[DFT (LDA)] NbC in F-43m, No. 216: DOS within ~0.2 eV of EF = 0.507 states/eV per atom, mean Fermi velocity ⟨vF⟩ = 5.301 10⁵ m/s
[DFT (r2SCAN)] PtTe in R-3m, sheet, 3 layers: DOS within ~0.2 eV of EF = 0.454 states/eV per atom
[PBEsol+D3(BJ)] Cu in Fm-3m, (110) surface, 8.9 Å film: DOS within ~0.2 eV of EF = 0.288 states/eV per atom
[revPBE] Ba2InBi in Amm2, No. 38: DOS within ~0.2 eV of EF = 0.628 states/eV per atom, mean Fermi velocity ⟨vF⟩ = 3.096 10⁵ m/s
[revPBE] Ni2GeSi in Pmc21: DOS within ~0.2 eV of EF = 0.304 states/eV per atom
[WC] VAlBi(0001) in P3_112, No. 151, 12.1 Å thin film (remark: doubtful): DOS within ~0.2 eV of EF = 0.710 states/eV per atom, spin polarization P close to the Fermi level = -14.90 %, maximum spin magnetic moment on a single atom = 1.640 μB
[vdW-DF-cx] RhCo(11-20) in P-6m2, No. 187, 7.9 Å thin film: DOS within ~0.2 eV of EF = 1.688 states/eV per atom, spin polarization P close to the Fermi level = -20.00 %, maximum spin magnetic moment on a single atom = 1.946 μB
[DFT (PBEsol)] Nb2WMo2 in C2/m, (100) surface, 13.0 Å film: DOS within ~0.2 eV of EF = 0.660 states/eV per atom
[optB88-vdW] Nb3Te4(0001) in P6_3/m, No. 176, 5.5 Å thin film: DOS within ~0.2 eV of EF = 0.620 states/eV per atom
[DFT (PBEsol)] NiCuZn2(110) in Pmmm, No. 47, 8.4 Å thin film (remark: doubtful): DOS within ~0.2 eV of EF = 0.408 states/eV per atom
[DFT (PBE)] TaW3 in Fm-3m, (110) surface, 9.0 Å film: DOS within ~0.2 eV of EF = 0.727 states/eV per atom
[rev-vdW-DF2] Pt3Te2 in I4/mmm, No. 139, 2D slab, 3 ML (remark: doubtful): DOS within ~0.2 eV of EF = 0.425 states/eV per atom
[LDA (VWN)] Ti2Ag in I4/mmm, No. 139: DOS within ~0.2 eV of EF = 0.740 states/eV per atom, mean Fermi velocity ⟨vF⟩ = 3.296 10⁵ m/s
[DFT (r2SCAN)] YCuAs2(100) in P4/nmm, No. 129, 3.9 Å thin film: DOS within ~0.2 eV of EF = 0.242 states/eV per atom
[WC] Re(0001) in P6_3/mmc, No. 194, 6.7 Å thin film: DOS within ~0.2 eV of EF = 1.113 states/eV per atom
[DFT (LDA)] ordered Zr0.5Ti0.5C in P4/mmm, No. 123: DOS within ~0.2 eV of EF = 0.162 states/eV per atom, mean Fermi velocity ⟨vF⟩ = 4.935 10⁵ m/s
[DFT (PBE)] sudburyite (PdSb): DOS within ~0.2 eV of EF = 0.474 states/eV per atom
[DFT (PBE)] La2Cu2Cd in Cmmm: DOS within ~0.2 eV of EF = 0.926 states/eV per atom
[DFT (PBEsol)] AgMg3 in P63/mmc, (0001) surface, 7.3 Å film (remark: doubtful): DOS within ~0.2 eV of EF = 0.423 states/eV per atom
[revPBE] Al2Ru in Fm-3m, No. 225: DOS within ~0.2 eV of EF = 0.398 states/eV per atom, mean Fermi velocity ⟨vF⟩ = 7.848 10⁵ m/s
[DFT (PBEsol)] PtPdGe2(100) in Pmn2_1, No. 31, 9.1 Å thin film: DOS within ~0.2 eV of EF = 0.478 states/eV per atom
[DFT (PBE)] delta′-NbN: DOS within ~0.2 eV of EF = 0.205 states/eV per atom, mean Fermi velocity ⟨vF⟩ = 4.497 10⁵ m/s
[r2SCAN+rVV10] Mo3SnTe8 in Pm, No. 6, 2D slab, 2 ML: DOS within ~0.2 eV of EF = 0.412 states/eV per atom
[DFT (PBE)] ordered W0.5Mo1.5N(100) in Imm2, No. 44, 6.3 Å thin film (remark: doubtful): DOS within ~0.2 eV of EF = 0.689 states/eV per atom
[RPBE] ordered Zr0.5Ti0.5S in P4mm, No. 99: DOS within ~0.2 eV of EF = 0.768 states/eV per atom, mean Fermi velocity ⟨vF⟩ = 4.184 10⁵ m/s
[DFT (PBE)] CoFe in Cmmm: DOS within ~0.2 eV of EF = 0.831 states/eV per atom, mean Fermi velocity ⟨vF⟩ = 3.767 10⁵ m/s, spin polarization P close to the Fermi level = -62.21 %, maximum spin magnetic moment on a single atom = 2.641 μB; vs expt.: CoFe (CuZn type, Pm-3m): ordered moment = 3 μB (for Fe, ordered state)
[DFT (PBE)] MnSnGe(100) in P4/nmm, No. 129, 6.5 Å thin film (remark: not the ground state): DOS within ~0.2 eV of EF = 0.643 states/eV per atom, spin polarization P close to the Fermi level = -25.35 %, maximum spin magnetic moment on a single atom = 2.688 μB
[DFT (r2SCAN)] CuBr2 in C2/m, sheet, 4 layers: DOS within ~0.2 eV of EF = 0.702 states/eV per atom
[DFT (LDA)] B2 AlRu(110) in Pm-3m, No. 221, 8.4 Å thin film: DOS within ~0.2 eV of EF = 0.875 states/eV per atom
[r2SCAN+rVV10] Pd2SnGe in Pmn21, (100) surface, 5.4 Å film (remark: doubtful): DOS within ~0.2 eV of EF = 0.442 states/eV per atom
[DFT (PBEsol)] Co2CdSi in P4/mmm, No. 123: DOS within ~0.2 eV of EF = 0.621 states/eV per atom, mean Fermi velocity ⟨vF⟩ = 3.174 10⁵ m/s
[revPBE+D3(BJ)] CaC2-type LuC2(100) in I4/mmm, No. 139, 8.8 Å thin film: DOS within ~0.2 eV of EF = 0.306 states/eV per atom